Relaxed structures from a DFT study of an ordered alloy with Al on 1 of 8 Ga sites in GaAs (F-43m); neutral Ga7AlAs8 cell of symmetry F-43m, in shear on (111) along [11-2]

They can include metastable forms, forms that only their symmetry keeps from distorting, and reference structures, such as a clean host or a free molecule. Many lattices were held, and may come from another functional.

The crystal with its guest (Ga7AlAs8), relaxed in r2SCAN with the lattice free:
{"group": "F-43m", "cell": {"a": 11.341}, "sites": [["Al", "4a", 0, 0, 0], ["As", "16e", 0.1248, 0.1248, 0.8752], ["As", "16e", 0.125, 0.125, 0.375], ["Ga", "4b", 0, 0, 0.5], ["Ga", "24g", 0.0002, 0.25, 0.75]]}

The crystal with its guest (Ga7AlAs8), relaxed in r2SCAN with its shear strain held at 1.4% and its other strains free:
{"group": "Cm", "cell": {"a": 13.829, "b": 8.033, "c": 8.069, "beta": 125.54}, "sites": [["Al", "2a", 0.4998, 0.5, 0.9997], ["As", "2a", 0.3751, 0, 0.1252], ["As", "2a", 0.3751, 0, 0.6253], ["As", "2a", 0.3754, 0.5, 0.6258], ["As", "2a", 0.3754, 0.5, 0.1252], ["As", "4b", 0.1249, 0.2496, 0.1251], ["As", "4b", 0.1251, 0.25, 0.6253], ["Ga", "2a", 0.0001, 0.5, 0], ["Ga", "2a", 0.4997, 0.5, 0.4995], ["Ga", "2a", 0.4998, 0, 0.4997], ["Ga", "4b", 0.2499, 0.2502, 0.4995], ["Ga", "4b", 0.2499, 0.2502, 0]]}

The crystal with its guest (Ga7AlAs8), relaxed in r2SCAN with its shear strain held at 3.5% and its other strains free:
{"group": "Cm", "cell": {"a": 13.739, "b": 8.056, "c": 8.141, "beta": 125.97}, "sites": [["Al", "2a", 0.4995, 0.5, 0.9992], ["As", "2a", 0.3754, 0, 0.1256], ["As", "2a", 0.3754, 0, 0.6256], ["As", "2a", 0.3756, 0.5, 0.1258], ["As", "2a", 0.3756, 0.5, 0.6261], ["As", "4b", 0.125, 0.2496, 0.1254], ["As", "4b", 0.1254, 0.25, 0.6256], ["Ga", "2a", 0.4995, 0.5, 0.4993], ["Ga", "2a", 0.4997, 0, 0.4993], ["Ga", "2a", 0.4999, 0, 0.9996], ["Ga", "4b", 0.2496, 0.2502, 0.9996], ["Ga", "4b", 0.2497, 0.2502, 0.4991]]}

The crystal with its guest (Ga7AlAs8), relaxed in r2SCAN with its shear strain held at 7% and its other strains free:
{"group": "Cm", "cell": {"a": 13.607, "b": 8.095, "c": 8.266, "beta": 126.82}, "sites": [["Al", "2a", 0.4989, 0.5, 0.9986], ["As", "2a", 0.3757, 0, 0.1261], ["As", "2a", 0.3758, 0, 0.6261], ["As", "2a", 0.3761, 0.5, 0.1266], ["As", "2a", 0.3762, 0.5, 0.6267], ["As", "4b", 0.1252, 0.2496, 0.1257], ["As", "4b", 0.1258, 0.25, 0.6262], ["Ga", "2a", 0.4993, 0.5, 0.4989], ["Ga", "2a", 0.4993, 0, 0.4988], ["Ga", "2a", 0.4995, 0, 0.999], ["Ga", "4b", 0.2492, 0.2502, 0.9992], ["Ga", "4b", 0.2493, 0.2503, 0.4985]]}

The crystal with its guest (Ga7AlAs8), relaxed in r2SCAN with its shear strain held at 10.5% and its other strains free:
{"group": "Cm", "cell": {"a": 13.488, "b": 8.134, "c": 8.39, "beta": 127.75}, "sites": [["Al", "2a", 0.4984, 0.5, 0.9979], ["As", "2a", 0.3759, 0, 0.1265], ["As", "2a", 0.3761, 0, 0.6264], ["As", "2a", 0.3767, 0.5, 0.1275], ["As", "2a", 0.3768, 0.5, 0.6272], ["As", "4b", 0.1254, 0.2497, 0.126], ["As", "4b", 0.1264, 0.2501, 0.6268], ["Ga", "2a", 0.4988, 0, 0.9983], ["Ga", "2a", 0.499, 0, 0.4983], ["Ga", "2a", 0.4992, 0.5, 0.4987], ["Ga", "4b", 0.2488, 0.2504, 0.9989], ["Ga", "4b", 0.249, 0.2504, 0.4979]]}

The crystal with its guest (Ga7AlAs8), relaxed in r2SCAN with its shear strain held at 14% and its other strains free:
{"group": "Cm", "cell": {"a": 13.389, "b": 8.175, "c": 8.518, "beta": 128.79}, "sites": [["Al", "2a", 0.4977, 0.5, 0.9973], ["As", "2a", 0.3761, 0, 0.1268], ["As", "2a", 0.3765, 0, 0.6266], ["As", "2a", 0.3774, 0.5, 0.1282], ["As", "2a", 0.3776, 0.5, 0.6276], ["As", "4b", 0.1254, 0.2498, 0.1261], ["As", "4b", 0.127, 0.2503, 0.6274], ["Ga", "2a", 0.498, 0, 0.9977], ["Ga", "2a", 0.4986, 0, 0.4979], ["Ga", "2a", 0.4992, 0.5, 0.4985], ["Ga", "4b", 0.2483, 0.2506, 0.9987], ["Ga", "4b", 0.2486, 0.2505, 0.4974]]}

The crystal with its guest (Ga7AlAs8), relaxed in r2SCAN with its shear strain held at 17.5% and its other strains free:
{"group": "Cm", "cell": {"a": 13.299, "b": 8.215, "c": 8.645, "beta": 129.85}, "sites": [["Al", "2a", 0.4971, 0.5, 0.9966], ["As", "2a", 0.3768, 0, 0.1274], ["As", "2a", 0.3769, 0, 0.6271], ["As", "2a", 0.3782, 0.5, 0.6281], ["As", "2a", 0.3782, 0.5, 0.1289], ["As", "4b", 0.1258, 0.2498, 0.1263], ["As", "4b", 0.1275, 0.2503, 0.6279], ["Ga", "2a", 0.4975, 0, 0.9972], ["Ga", "2a", 0.498, 0, 0.4976], ["Ga", "2a", 0.4987, 0.5, 0.4982], ["Ga", "4b", 0.2479, 0.2505, 0.9983], ["Ga", "4b", 0.248, 0.2504, 0.4969]]}

The crystal with its guest (Ga7AlAs8), relaxed in r2SCAN with its shear strain held at 21% and its other strains free:
{"group": "Cm", "cell": {"a": 13.222, "b": 8.256, "c": 8.771, "beta": 130.98}, "sites": [["Al", "2a", 0.4963, 0.5, 0.996], ["As", "2a", 0.3774, 0, 0.6275], ["As", "2a", 0.3778, 0, 0.1282], ["As", "2a", 0.3785, 0.5, 0.6286], ["As", "2a", 0.3789, 0.5, 0.1297], ["As", "4b", 0.1262, 0.2496, 0.1264], ["As", "4b", 0.128, 0.2502, 0.6284], ["Ga", "2a", 0.4974, 0, 0.9969], ["Ga", "2a", 0.4975, 0, 0.4973], ["Ga", "2a", 0.4979, 0.5, 0.4978], ["Ga", "4b", 0.2473, 0.2503, 0.4962], ["Ga", "4b", 0.2476, 0.2502, 0.9981]]}

The crystal with its guest (Ga7AlAs8), relaxed in r2SCAN with its shear strain held at 24.5% and its other strains free:
{"group": "Cm", "cell": {"a": 13.149, "b": 8.297, "c": 8.896, "beta": 132.11}, "sites": [["Al", "2a", 0.495, 0.5, 0.9946], ["As", "2a", 0.3781, 0, 0.628], ["As", "2a", 0.3785, 0, 0.1289], ["As", "2a", 0.3791, 0.5, 0.6289], ["As", "2a", 0.3797, 0.5, 0.1306], ["As", "4b", 0.1262, 0.2495, 0.1263], ["As", "4b", 0.129, 0.2502, 0.6293], ["Ga", "2a", 0.4966, 0, 0.9962], ["Ga", "2a", 0.4972, 0, 0.497], ["Ga", "2a", 0.4978, 0.5, 0.4979], ["Ga", "4b", 0.2467, 0.2503, 0.4953], ["Ga", "4b", 0.2472, 0.2503, 0.998]]}

The crystal with its guest (Ga7AlAs8), relaxed in r2SCAN with its shear strain held at 28% and its other strains free:
{"group": "Cm", "cell": {"a": 13.088, "b": 8.333, "c": 9.021, "beta": 133.26}, "sites": [["Al", "2a", 0.4936, 0.5, 0.9933], ["As", "2a", 0.3788, 0, 0.6288], ["As", "2a", 0.379, 0, 0.1298], ["As", "2a", 0.3804, 0.5, 0.6297], ["As", "2a", 0.3807, 0.5, 0.1315], ["As", "4b", 0.1262, 0.2496, 0.1263], ["As", "4b", 0.1303, 0.2505, 0.6305], ["Ga", "2a", 0.4951, 0, 0.9951], ["Ga", "2a", 0.4965, 0, 0.4966], ["Ga", "2a", 0.4981, 0.5, 0.4978], ["Ga", "4b", 0.2461, 0.2505, 0.4944], ["Ga", "4b", 0.2463, 0.2506, 0.9975]]}

The crystal with its guest (Ga7AlAs8), relaxed in r2SCAN with its shear strain held at 31.5% and its other strains free:
{"group": "Cm", "cell": {"a": 13.038, "b": 8.363, "c": 9.147, "beta": 134.44}, "sites": [["Al", "2a", 0.4922, 0.5, 0.9922], ["As", "2a", 0.3797, 0, 0.6293], ["As", "2a", 0.3798, 0, 0.1305], ["As", "2a", 0.3818, 0.5, 0.6309], ["As", "2a", 0.3819, 0.5, 0.1329], ["As", "4b", 0.1266, 0.2495, 0.1265], ["As", "4b", 0.1317, 0.2507, 0.6318], ["Ga", "2a", 0.4937, 0, 0.9937], ["Ga", "2a", 0.4954, 0, 0.4956], ["Ga", "2a", 0.4979, 0.5, 0.4979], ["Ga", "4b", 0.2452, 0.2506, 0.4932], ["Ga", "4b", 0.2453, 0.2505, 0.997]]}

The crystal with its guest (Ga7AlAs8), relaxed in r2SCAN with its shear strain held at 35% and its other strains free:
{"group": "Cm", "cell": {"a": 12.961, "b": 8.395, "c": 9.082, "beta": 134.35}, "sites": [["Al", "2a", 0.0001, 0, 0.0098], ["As", "2a", 0.2491, 0.5, 0.8662], ["As", "2a", 0.2494, 0, 0.8686], ["As", "2a", 0.2504, 0.5, 0.3694], ["As", "2a", 0.2508, 0, 0.368], ["As", "4b", 0.4999, 0.2508, 0.8727], ["As", "4b", 0.5, 0.2508, 0.3668], ["Ga", "2a", 0, 0.5, 0.0071], ["Ga", "2a", 0.0001, 0, 0.5058], ["Ga", "2a", 0.0001, 0.5, 0.503], ["Ga", "4b", 0.2477, 0.2506, 0.0036], ["Ga", "4b", 0.2523, 0.2496, 0.508]]}

The crystal with its guest (Ga7AlAs8), relaxed in r2SCAN with its shear strain held at 38.5% and its other strains free:
{"group": "Cm", "cell": {"a": 12.858, "b": 8.427, "c": 8.852, "beta": 133.13}, "sites": [["Al", "2a", 0.0004, 0, 0.0126], ["As", "2a", 0.2488, 0.5, 0.8644], ["As", "2a", 0.2492, 0, 0.8668], ["As", "2a", 0.2502, 0.5, 0.3679], ["As", "2a", 0.251, 0, 0.3669], ["As", "4b", 0.4998, 0.2511, 0.8719], ["As", "4b", 0.4998, 0.2511, 0.3647], ["Ga", "2a", 0, 0, 0.5069], ["Ga", "2a", 0.0001, 0.5, 0.0086], ["Ga", "2a", 0.0002, 0.5, 0.5034], ["Ga", "4b", 0.2476, 0.2507, 0.0045], ["Ga", "4b", 0.253, 0.2495, 0.5101]]}

The crystal with its guest (Ga7AlAs8), relaxed in r2SCAN with its shear strain held at 45.5% and its other strains free:
{"group": "Cm", "cell": {"a": 12.735, "b": 8.41, "c": 8.456, "beta": 130.67}, "sites": [["Al", "2a", 0.0005, 0, 0.0226], ["As", "2a", 0.2468, 0.5, 0.8582], ["As", "2a", 0.2487, 0, 0.8622], ["As", "2a", 0.2503, 0.5, 0.3642], ["As", "2a", 0.2521, 0, 0.3647], ["As", "4b", 0.4992, 0.2526, 0.3571], ["As", "4b", 0.4996, 0.2527, 0.8706], ["Ga", "2a", 0.0004, 0.5, 0.5028], ["Ga", "2a", 0.0007, 0, 0.5113], ["Ga", "2a", 0.0007, 0.5, 0.0132], ["Ga", "4b", 0.2461, 0.2507, 0.0066], ["Ga", "4b", 0.2551, 0.2496, 0.5162]]}

The crystal with its guest (Ga7AlAs8), relaxed in r2SCAN with its shear strain held at 42% and its other strains free:
{"group": "Cm", "cell": {"a": 12.785, "b": 8.432, "c": 8.647, "beta": 131.89}, "sites": [["Al", "2a", 0.0004, 0, 0.0166], ["As", "2a", 0.2479, 0.5, 0.8617], ["As", "2a", 0.2489, 0, 0.8652], ["As", "2a", 0.2502, 0.5, 0.3659], ["As", "2a", 0.2514, 0, 0.3659], ["As", "4b", 0.4996, 0.2518, 0.8715], ["As", "4b", 0.4997, 0.2517, 0.3617], ["Ga", "2a", 0.0001, 0.5, 0.0103], ["Ga", "2a", 0.0002, 0.5, 0.5029], ["Ga", "2a", 0.0005, 0, 0.5088], ["Ga", "4b", 0.247, 0.2507, 0.0056], ["Ga", "4b", 0.2539, 0.2497, 0.5125]]}

The crystal with its guest (Ga7AlAs8), relaxed in PBEsol with its shear strain held at 1.4% and its other strains free:
{"group": "Cm", "cell": {"a": 13.81, "b": 8.023, "c": 8.058, "beta": 125.54}, "sites": [["Al", "2a", 0.4998, 0.5, 0.9996], ["As", "2a", 0.3751, 0, 0.1253], ["As", "2a", 0.3751, 0, 0.6253], ["As", "2a", 0.3752, 0.5, 0.6253], ["As", "2a", 0.3752, 0.5, 0.1254], ["As", "4b", 0.1251, 0.2499, 0.1252], ["As", "4b", 0.1252, 0.25, 0.6253], ["Ga", "2a", 0, 0.5, 0.9999], ["Ga", "2a", 0.4997, 0.5, 0.4996], ["Ga", "2a", 0.4999, 0, 0.4997], ["Ga", "4b", 0.2498, 0.2502, 0.4995], ["Ga", "4b", 0.2499, 0.2502, 0.9999]]}

The crystal with its guest (Ga7AlAs8), relaxed in PBEsol with its shear strain held at 3.5% and its other strains free:
{"group": "Cm", "cell": {"a": 13.722, "b": 8.047, "c": 8.131, "beta": 125.98}, "sites": [["Al", "2a", 0.4995, 0.5, 0.9991], ["As", "2a", 0.3754, 0, 0.1257], ["As", "2a", 0.3754, 0, 0.6256], ["As", "2a", 0.3755, 0.5, 0.6256], ["As", "2a", 0.3756, 0.5, 0.1259], ["As", "4b", 0.1252, 0.25, 0.1255], ["As", "4b", 0.1254, 0.25, 0.6257], ["Ga", "2a", 0.4996, 0.5, 0.4993], ["Ga", "2a", 0.4996, 0, 0.4994], ["Ga", "2a", 0.4998, 0, 0.9995], ["Ga", "4b", 0.2496, 0.2502, 0.4991], ["Ga", "4b", 0.2496, 0.2502, 0.9996]]}

The crystal with its guest (Ga7AlAs8), relaxed in PBEsol with its shear strain held at 7% and its other strains free:
{"group": "Cm", "cell": {"a": 13.589, "b": 8.085, "c": 8.255, "beta": 126.83}, "sites": [["Al", "2a", 0.4989, 0.5, 0.9983], ["As", "2a", 0.3757, 0, 0.1262], ["As", "2a", 0.3757, 0, 0.6261], ["As", "2a", 0.376, 0.5, 0.6261], ["As", "2a", 0.3761, 0.5, 0.1269], ["As", "4b", 0.1254, 0.25, 0.1259], ["As", "4b", 0.1259, 0.2501, 0.6264], ["Ga", "2a", 0.4992, 0, 0.9988], ["Ga", "2a", 0.4993, 0, 0.4988], ["Ga", "2a", 0.4994, 0.5, 0.4989], ["Ga", "4b", 0.2492, 0.2502, 0.4984], ["Ga", "4b", 0.2493, 0.2503, 0.9992]]}

The crystal with its guest (Ga7AlAs8), relaxed in PBEsol with its shear strain held at 10.5% and its other strains free:
{"group": "Cm", "cell": {"a": 13.472, "b": 8.126, "c": 8.379, "beta": 127.77}, "sites": [["Al", "2a", 0.4983, 0.5, 0.9976], ["As", "2a", 0.3761, 0, 0.1267], ["As", "2a", 0.3761, 0, 0.6264], ["As", "2a", 0.3766, 0.5, 0.6266], ["As", "2a", 0.3768, 0.5, 0.1278], ["As", "4b", 0.1256, 0.25, 0.1261], ["As", "4b", 0.1265, 0.2502, 0.627], ["Ga", "2a", 0.4986, 0, 0.9981], ["Ga", "2a", 0.4989, 0, 0.4983], ["Ga", "2a", 0.4992, 0.5, 0.4988], ["Ga", "4b", 0.2488, 0.2503, 0.4978], ["Ga", "4b", 0.2488, 0.2503, 0.9989]]}

The crystal with its guest (Ga7AlAs8), relaxed in PBEsol with its shear strain held at 14% and its other strains free:
{"group": "Cm", "cell": {"a": 13.367, "b": 8.169, "c": 8.504, "beta": 128.79}, "sites": [["Al", "2a", 0.4976, 0.5, 0.997], ["As", "2a", 0.3764, 0, 0.6267], ["As", "2a", 0.3765, 0, 0.1272], ["As", "2a", 0.3773, 0.5, 0.6271], ["As", "2a", 0.3776, 0.5, 0.1289], ["As", "4b", 0.1257, 0.2501, 0.1262], ["As", "4b", 0.1271, 0.2503, 0.6276], ["Ga", "2a", 0.4979, 0, 0.9974], ["Ga", "2a", 0.4984, 0, 0.4979], ["Ga", "2a", 0.4992, 0.5, 0.4987], ["Ga", "4b", 0.2483, 0.2504, 0.4972], ["Ga", "4b", 0.2484, 0.2505, 0.9986]]}

The crystal with its guest (Ga7AlAs8), relaxed in PBEsol with its shear strain held at 17.5% and its other strains free:
{"group": "Cm", "cell": {"a": 13.273, "b": 8.21, "c": 8.628, "beta": 129.86}, "sites": [["Al", "2a", 0.4967, 0.5, 0.9961], ["As", "2a", 0.3768, 0, 0.6269], ["As", "2a", 0.3769, 0, 0.1277], ["As", "2a", 0.3781, 0.5, 0.6275], ["As", "2a", 0.3785, 0.5, 0.1299], ["As", "4b", 0.1258, 0.2501, 0.1263], ["As", "4b", 0.1279, 0.2504, 0.6283], ["Ga", "2a", 0.4971, 0, 0.9967], ["Ga", "2a", 0.4979, 0, 0.4975], ["Ga", "2a", 0.4991, 0.5, 0.4987], ["Ga", "4b", 0.2478, 0.2505, 0.4965], ["Ga", "4b", 0.248, 0.2505, 0.9984]]}

The crystal with its guest (Ga7AlAs8), relaxed in PBEsol with its shear strain held at 21% and its other strains free:
{"group": "Cm", "cell": {"a": 13.189, "b": 8.252, "c": 8.751, "beta": 130.98}, "sites": [["Al", "2a", 0.4957, 0.5, 0.9951], ["As", "2a", 0.3774, 0, 0.6274], ["As", "2a", 0.3776, 0, 0.1284], ["As", "2a", 0.3789, 0.5, 0.6281], ["As", "2a", 0.3793, 0.5, 0.1308], ["As", "4b", 0.1259, 0.25, 0.1263], ["As", "4b", 0.1288, 0.2505, 0.6292], ["Ga", "2a", 0.4963, 0, 0.9959], ["Ga", "2a", 0.4974, 0, 0.4971], ["Ga", "2a", 0.499, 0.5, 0.4987], ["Ga", "4b", 0.2472, 0.2505, 0.4956], ["Ga", "4b", 0.2474, 0.2506, 0.9982]]}

The crystal with its guest (Ga7AlAs8), relaxed in PBEsol with its shear strain held at 24.5% and its other strains free:
{"group": "Cm", "cell": {"a": 13.114, "b": 8.29, "c": 8.873, "beta": 132.12}, "sites": [["Al", "2a", 0.4942, 0.5, 0.9938], ["As", "2a", 0.3781, 0, 0.6279], ["As", "2a", 0.3783, 0, 0.1292], ["As", "2a", 0.3799, 0.5, 0.6288], ["As", "2a", 0.3803, 0.5, 0.132], ["As", "4b", 0.126, 0.2499, 0.1262], ["As", "4b", 0.13, 0.2507, 0.6304], ["Ga", "2a", 0.4951, 0, 0.9948], ["Ga", "2a", 0.4968, 0, 0.4966], ["Ga", "2a", 0.4989, 0.5, 0.4987], ["Ga", "4b", 0.2464, 0.2506, 0.4946], ["Ga", "4b", 0.2467, 0.2506, 0.9979]]}

The crystal with its guest (Ga7AlAs8), relaxed in PBEsol with its shear strain held at 31.5% and its other strains free:
{"group": "Cm", "cell": {"a": 12.975, "b": 8.361, "c": 9.106, "beta": 134.49}, "sites": [["Al", "2a", 0.4897, 0.5, 0.9897], ["As", "2a", 0.3797, 0, 0.6287], ["As", "2a", 0.38, 0, 0.131], ["As", "2a", 0.3826, 0.5, 0.6304], ["As", "2a", 0.383, 0.5, 0.1354], ["As", "4b", 0.1257, 0.2496, 0.1257], ["As", "4b", 0.1341, 0.2514, 0.6342], ["Ga", "2a", 0.4917, 0, 0.9915], ["Ga", "2a", 0.4953, 0, 0.4953], ["Ga", "2a", 0.4997, 0.5, 0.4998], ["Ga", "4b", 0.2445, 0.2509, 0.4915], ["Ga", "4b", 0.2448, 0.251, 0.9978]]}

The crystal with its guest (Ga7AlAs8), relaxed in PBEsol with its shear strain held at 28% and its other strains free:
{"group": "Cm", "cell": {"a": 13.044, "b": 8.325, "c": 8.992, "beta": 133.29}, "sites": [["Al", "2a", 0.4923, 0.5, 0.9921], ["As", "2a", 0.3786, 0, 0.628], ["As", "2a", 0.3793, 0, 0.1302], ["As", "2a", 0.3813, 0.5, 0.6296], ["As", "2a", 0.3815, 0.5, 0.1336], ["As", "4b", 0.1259, 0.2499, 0.126], ["As", "4b", 0.1318, 0.251, 0.6321], ["Ga", "2a", 0.4936, 0, 0.9931], ["Ga", "2a", 0.4961, 0, 0.4961], ["Ga", "2a", 0.4992, 0.5, 0.4991], ["Ga", "4b", 0.2455, 0.2509, 0.4931], ["Ga", "4b", 0.2459, 0.2507, 0.9979]]}

The crystal with its guest (Ga7AlAs8), relaxed in RPBE with its shear strain held at 1.4% and its other strains free:
{"group": "Cm", "cell": {"a": 14.144, "b": 8.216, "c": 8.252, "beta": 125.53}, "sites": [["Al", "2a", 0.4998, 0.5, 0.9997], ["As", "2a", 0.3751, 0, 0.1253], ["As", "2a", 0.3751, 0, 0.6253], ["As", "2a", 0.3757, 0.5, 0.6268], ["As", "2a", 0.3757, 0.5, 0.1248], ["As", "4b", 0.1246, 0.2489, 0.1247], ["As", "4b", 0.1251, 0.25, 0.6252], ["Ga", "2a", 0, 0.5, 0.9999], ["Ga", "2a", 0.4997, 0.5, 0.4996], ["Ga", "2a", 0.4999, 0, 0.4997], ["Ga", "4b", 0.2499, 0.2502, 0.4996], ["Ga", "4b", 0.2499, 0.2502, 0.9999]]}

The crystal with its guest (Ga7AlAs8), relaxed in RPBE with its shear strain held at 3.5% and its other strains free:
{"group": "Cm", "cell": {"a": 14.055, "b": 8.238, "c": 8.329, "beta": 125.97}, "sites": [["Al", "2a", 0.4996, 0.5, 0.9993], ["As", "2a", 0.3753, 0, 0.6256], ["As", "2a", 0.3753, 0, 0.1256], ["As", "2a", 0.3759, 0.5, 0.6272], ["As", "2a", 0.376, 0.5, 0.1253], ["As", "4b", 0.1247, 0.249, 0.125], ["As", "4b", 0.1253, 0.25, 0.6256], ["Ga", "2a", 0.4996, 0.5, 0.4993], ["Ga", "2a", 0.4996, 0, 0.4994], ["Ga", "2a", 0.4998, 0, 0.9995], ["Ga", "4b", 0.2497, 0.2502, 0.4992], ["Ga", "4b", 0.2497, 0.2502, 0.9996]]}

The crystal with its guest (Ga7AlAs8), relaxed in RPBE with its shear strain held at 7% and its other strains free:
{"group": "Cm", "cell": {"a": 13.922, "b": 8.275, "c": 8.458, "beta": 126.79}, "sites": [["Al", "2a", 0.4991, 0.5, 0.9986], ["As", "2a", 0.3757, 0, 0.626], ["As", "2a", 0.3757, 0, 0.1261], ["As", "2a", 0.3764, 0.5, 0.6277], ["As", "2a", 0.3765, 0.5, 0.1261], ["As", "4b", 0.1249, 0.249, 0.1254], ["As", "4b", 0.1258, 0.2501, 0.6262], ["Ga", "2a", 0.4993, 0, 0.4989], ["Ga", "2a", 0.4993, 0, 0.9989], ["Ga", "2a", 0.4994, 0.5, 0.499], ["Ga", "4b", 0.2493, 0.2502, 0.4986], ["Ga", "4b", 0.2493, 0.2503, 0.9992]]}

The crystal with its guest (Ga7AlAs8), relaxed in RPBE with its shear strain held at 10.5% and its other strains free:
{"group": "Cm", "cell": {"a": 13.805, "b": 8.314, "c": 8.589, "beta": 127.72}, "sites": [["Al", "2a", 0.4985, 0.5, 0.998], ["As", "2a", 0.376, 0, 0.1265], ["As", "2a", 0.376, 0, 0.6264], ["As", "2a", 0.377, 0.5, 0.6282], ["As", "2a", 0.377, 0.5, 0.1268], ["As", "4b", 0.1251, 0.249, 0.1256], ["As", "4b", 0.1263, 0.2501, 0.6267], ["Ga", "2a", 0.4988, 0, 0.9983], ["Ga", "2a", 0.4989, 0, 0.4984], ["Ga", "2a", 0.4992, 0.5, 0.4988], ["Ga", "4b", 0.2489, 0.2503, 0.498], ["Ga", "4b", 0.2489, 0.2503, 0.9989]]}

The crystal with its guest (Ga7AlAs8), relaxed in RPBE with its shear strain held at 14% and its other strains free:
{"group": "Cm", "cell": {"a": 13.702, "b": 8.354, "c": 8.72, "beta": 128.73}, "sites": [["Al", "2a", 0.4979, 0.5, 0.9973], ["As", "2a", 0.3764, 0, 0.127], ["As", "2a", 0.3764, 0, 0.6268], ["As", "2a", 0.3775, 0.5, 0.6286], ["As", "2a", 0.3776, 0.5, 0.1274], ["As", "4b", 0.1253, 0.249, 0.1258], ["As", "4b", 0.1268, 0.2502, 0.6272], ["Ga", "2a", 0.4983, 0, 0.9979], ["Ga", "2a", 0.4985, 0, 0.498], ["Ga", "2a", 0.4991, 0.5, 0.4986], ["Ga", "4b", 0.2485, 0.2503, 0.9986], ["Ga", "4b", 0.2485, 0.2503, 0.4976]]}

The crystal with its guest (Ga7AlAs8), relaxed in RPBE with its shear strain held at 17.5% and its other strains free:
{"group": "Cm", "cell": {"a": 13.616, "b": 8.395, "c": 8.851, "beta": 129.83}, "sites": [["Al", "2a", 0.4971, 0.5, 0.9966], ["As", "2a", 0.3768, 0, 0.1274], ["As", "2a", 0.3769, 0, 0.6272], ["As", "2a", 0.3781, 0.5, 0.629], ["As", "2a", 0.3782, 0.5, 0.1279], ["As", "4b", 0.1255, 0.249, 0.1259], ["As", "4b", 0.1273, 0.2502, 0.6277], ["Ga", "2a", 0.4978, 0, 0.9976], ["Ga", "2a", 0.4981, 0, 0.4977], ["Ga", "2a", 0.4988, 0.5, 0.4984], ["Ga", "4b", 0.2481, 0.2504, 0.9984], ["Ga", "4b", 0.2481, 0.2503, 0.4972]]}

The crystal with its guest (Ga7AlAs8), relaxed in RPBE with its shear strain held at 21% and its other strains free:
{"group": "Cm", "cell": {"a": 13.539, "b": 8.434, "c": 8.984, "beta": 130.92}, "sites": [["Al", "2a", 0.4962, 0.5, 0.9958], ["As", "2a", 0.3774, 0, 0.128], ["As", "2a", 0.3774, 0, 0.6274], ["As", "2a", 0.3788, 0.5, 0.6296], ["As", "2a", 0.3789, 0.5, 0.1289], ["As", "4b", 0.1257, 0.249, 0.126], ["As", "4b", 0.1281, 0.2503, 0.6284], ["Ga", "2a", 0.4971, 0, 0.9968], ["Ga", "2a", 0.4976, 0, 0.4972], ["Ga", "2a", 0.4987, 0.5, 0.4984], ["Ga", "4b", 0.2476, 0.2503, 0.4964], ["Ga", "4b", 0.2476, 0.2504, 0.9981]]}

The crystal with its guest (Ga7AlAs8), relaxed in RPBE with its shear strain held at 24.5% and its other strains free:
{"group": "Cm", "cell": {"a": 13.473, "b": 8.47, "c": 9.115, "beta": 132.06}, "sites": [["Al", "2a", 0.495, 0.5, 0.9947], ["As", "2a", 0.378, 0, 0.1286], ["As", "2a", 0.3781, 0, 0.6279], ["As", "2a", 0.3797, 0.5, 0.6303], ["As", "2a", 0.3798, 0.5, 0.1297], ["As", "4b", 0.1258, 0.2489, 0.1261], ["As", "4b", 0.1291, 0.2504, 0.6294], ["Ga", "2a", 0.4961, 0, 0.9958], ["Ga", "2a", 0.4971, 0, 0.4967], ["Ga", "2a", 0.4986, 0.5, 0.4984], ["Ga", "4b", 0.2469, 0.2505, 0.9979], ["Ga", "4b", 0.2469, 0.2504, 0.4955]]}

The crystal with its guest (Ga7AlAs8), relaxed in RPBE with its shear strain held at 28% and its other strains free:
{"group": "Cm", "cell": {"a": 13.416, "b": 8.504, "c": 9.246, "beta": 133.22}, "sites": [["Al", "2a", 0.4935, 0.5, 0.9933], ["As", "2a", 0.3788, 0, 0.1295], ["As", "2a", 0.3789, 0, 0.6286], ["As", "2a", 0.3807, 0.5, 0.6311], ["As", "2a", 0.3807, 0.5, 0.1305], ["As", "4b", 0.1259, 0.2487, 0.1261], ["As", "4b", 0.1304, 0.2505, 0.6306], ["Ga", "2a", 0.495, 0, 0.9949], ["Ga", "2a", 0.4965, 0, 0.4962], ["Ga", "2a", 0.4985, 0.5, 0.4983], ["Ga", "4b", 0.2461, 0.2505, 0.9976], ["Ga", "4b", 0.2462, 0.2504, 0.4945]]}

The crystal with its guest (Ga7AlAs8), relaxed in RPBE with its shear strain held at 35% and its other strains free:
{"group": "Cm", "cell": {"a": 13.284, "b": 8.566, "c": 9.313, "beta": 134.37}, "sites": [["Al", "2a", 0.0001, 0, 0.0111], ["As", "2a", 0.2493, 0, 0.8681], ["As", "2a", 0.2497, 0, 0.367], ["As", "2a", 0.2501, 0.5, 0.8672], ["As", "2a", 0.2508, 0.5, 0.3698], ["As", "4b", 0.4999, 0.2509, 0.3659], ["As", "4b", 0.5, 0.2519, 0.8738], ["Ga", "2a", 0.0001, 0, 0.505], ["Ga", "2a", 0.0003, 0.5, 0.008], ["Ga", "2a", 0.4999, 0, 0.5015], ["Ga", "4b", 0.247, 0.2504, 0.0026], ["Ga", "4b", 0.253, 0.2496, 0.5088]]}

The crystal with its guest (Ga7AlAs8), relaxed in RPBE with its shear strain held at 38.5% and its other strains free:
{"group": "Cm", "cell": {"a": 13.188, "b": 8.583, "c": 9.085, "beta": 133.15}, "sites": [["Al", "2a", 0.0003, 0, 0.0148], ["As", "2a", 0.249, 0, 0.8666], ["As", "2a", 0.2496, 0.5, 0.8646], ["As", "2a", 0.2501, 0, 0.3655], ["As", "2a", 0.2508, 0.5, 0.3686], ["As", "4b", 0.4997, 0.2515, 0.3626], ["As", "4b", 0.4997, 0.2522, 0.8735], ["Ga", "2a", 0.0002, 0.5, 0.501], ["Ga", "2a", 0.0004, 0, 0.5066], ["Ga", "2a", 0.0005, 0.5, 0.0107], ["Ga", "4b", 0.2462, 0.2507, 0.0034], ["Ga", "4b", 0.254, 0.2494, 0.5113]]}
